formula & space group & case & functional & remark & specific surface energy [J/m²] \\
\hline
SnZnAsSb (11-20) & R3m, no. 160 & film thickness 6.4 Å & DFT-r2SCAN & - & 0.57 \\
InBPAs (11-20) & P3m1, no. 156 & film thickness 7.4 Å & DFT-PBEsol & - & 0.32 \\
MnP-type NiSi (001) & Pnma, no. 62 & film thickness 11.1 Å & vdW-DF-cx & doubtful: it includes the strain energy of another functional's geometry & 2.32 \\
Co3Fe2 (001) & I4/mmm, no. 139 & film thickness 7.1 Å & MEAM (force field) & - & 2.74 \\
ScY (11-20) & P-6m2, no. 187 & film thickness 10.3 Å & DFT-PBEsol & - & 1.17 \\
SrN2 & I4/mmm & (001) surface, 12.6 Å film & PET-OMAD-S (machine-learned potential) & - & 0.60 \\
NbVC2 (11-20) & P-6m2, no. 187 & film thickness 4.4 Å & DFT-r2SCAN & - & 2.56 \\
Sc4InN5 & C2/m & (100) surface, 9.2 Å film & PET-MAD-S 1.6+D3(BJ) (machine-learned potential) & - & 3.89 \\
NbPS & Immm & (001) surface, 12.0 Å film & DFT (LDA) & doubtful: it includes the strain energy of another functional's geometry & 1.54 \\
wurtzite CuCl (10-10) & - & film thickness 16.6 Å & DFT-PBEsol & doubtful: it includes the strain energy of another functional's geometry & -0.08 \\
In2CS (11-20) & R3m, no. 160 & film thickness 9.6 Å & DFT-PBE & - & 0.73 \\
AlSc2N3 (10-10) & P-3m1, no. 164 & film thickness 5.3 Å & vdW-DF & doubtful: it includes the strain energy of another functional's geometry & 2.71 \\